DFT results

layered hexagonal (held flat) ZnS with Ca on 25% of the cation sites, stress-free, one quasi-random Zn36Ca12S48 cell by r2SCAN+rVV10 (remark: not checked against measurements) → energy above the wurtzite phase 200.4 meV per formula unit
perovskite-type BaTiO3 in which strontium replaces 4 of the barium atoms and zirconium replaces 4 of the titanium atoms in 8 formula units, one quasi-random cell, stress-free, space group P1 by DD-PBE0 on r2SCAN+rVV10 geometries (remark: not checked against measurements) → calculated Eg 4.4 eV
a-In–Ga–Zn–O with cation ratio In:Ga:Zn = 2:3:1, Zn atom (bonded to 3 O; to 4 O without the defect; 2.53 Å from the defect) at an O vacancy with one H 3.4 Å away (charge -1; as H on metal; the missing O was bonded to 2 In, 1 Ga and 1 Zn; the metals nearest to the vacant site are In at 1.5 Å, In at 1.8 Å, In at 2.6 Å, In at 2.8 Å and Ga at 3.4 Å) by r2SCAN (remark: such values missed their lab check; a learned potential made the glass; metals trap two of the electrons, and in HSE06 such forms are almost never as stable as charge +1) → nuclear quadrupole coupling constant C_Q of ⁶⁷Zn 50.2 MHz, asymmetry parameter η of the electric field gradient tensor 0.55
homogeneous gas-phase protolytic reaction between TaH(CH3)2Cl2 and H2 producing TaH2(CH3)Cl2 and CH4 by PBE0-D3(BJ)//ωB97X-D3(BJ) (remark: the same calculation in ωB97M-V missed its lab check on activation energies) → activation enthalpy ΔH‡ at 298 K for the singlet pathway from isolated reactants 76.8 kJ mol⁻¹
monoclinic O2Zr in P2_1/c, no. 14, point defect Fe_Zr, net spin 5 μB at charge -1 and 4 μB at charge -2 by DD-r2SCAN (remark: the host also self-traps holes; such barriers missed their lab check, and real ones can be far lower) → Marcus-theory energy barrier to hole capture, initial charge -2 2.29 eV
fluorinated monoclinic HfO2(-111), with 18.3 F per nm², C atom (bonded to 2 O and C) of intact adsorbed CF3COOH, coverage 0.76 per nm² by r2SCAN ΔSCF on r2SCAN+rVV10 geometries (remark: not checked against measurements; the surface is metastable, as it has a lower form; a bond of the surface opens; less sure, as electrons probably drifted into a level that the hole pulls down) → BE(C 1s) − BE(C 1s, C bonded to 2 O and C in CF3COOH gas) 0.32 eV, final-state contribution to the C 1s core-level shift relative to C bonded to 2 O and C in gas-phase CF3COOH -1.52 eV
reaction of [Ge(H2O)4]²⁺ with C3H2O4²⁻ in water to give [Ge(C3H2O4)(H2O)] and 3 H2O, ligand, in any protonation state: malonate by ωB97M-V/SMD//B3LYP-D4 with 12 explicit outer waters (remark: this method missed its lab check; the method's mean absolute error on like measurements is 2.5 log units) → log K for binding at 25 °C 10.0, ΔrG° at 25 °C -57.3 kJ mol⁻¹
4H-CSi, (V_Si + Ti_Si) complex, in its lowest form at each charge by HSE06 (remark: not checked against measurements) → change in charged-state formation energy at EF = VBM, q = -3, hydrostatic ΔV/V = -1.5% 177 meV, change in charged-state formation energy at EF = VBM, q = -3, hydrostatic ΔV/V = +1.5% -190 meV, change in defect formation energy at -2% biaxial strain in the (001) plane for charge state -3, with the Fermi level at the VBM 316 meV, change in defect formation energy at +2% biaxial strain in the (001) plane for charge state -3, with the Fermi level at the VBM -1001 meV, change in defect formation energy at -1% strain under uniaxial stress along [100] for charge state -3, most favorable orientation, Fermi level at the VBM -109 meV, change in defect formation energy at +1% strain under uniaxial stress along [100] for charge state -3, most favorable orientation, Fermi level at the VBM -271 meV
interstitial H in amorphous In-Ga-Zn-O with an In:Ga:Zn atomic ratio of 3:1:1, 168-atom sample no. 2 by HSE06 (relaxed in HSE06) (remark: a learned potential made the glass; the activation energy is too high, to judge by measurements) → percolation barrier for migration, referenced to the deepest site, charge +1 1.29 eV
Hf(NMe2)4 adsorbed on GaN(0001), with three F for every four top Ga atoms, coverage 0.95 per nm², intact by HSE06-D3//r2SCAN+rVV10 (remark: not checked against measurements; partly dissociated, with a bond stretched by over 18%; the slab has an unscreened polarization field; a bond of the surface opens) → Ead (negative values indicate attraction to the surface) -5.21 eV
corundum (Al2O3), (Si_Al + Mg_Al) complex, charge -1, spin 1/2, about C1 symmetry by HSE06 (remark: this charge is never the stable one) → total aluminum spin population 0.03 electrons, total magnesium spin population 0.00 electrons, total oxygen spin population 0.45 electrons, total silicon spin population 0.52 electrons
amorphous In-Zn oxide (In:Zn = 2:1), O atom (bonded to 3 In and 1 Zn; 2.86 Å from the defect) at an O vacancy (charge +2; the missing O was bonded to 2 In and 1 Zn; nearest metals Zn at 1.5 Å, In at 2.1 Å, Zn at 2.7 Å, In at 2.9 Å and Zn at 3.1 Å) by HSE06 on r2SCAN geometries (remark: such values missed their lab check; a learned potential made the glass) → C_Q(¹⁷O) 1.79 MHz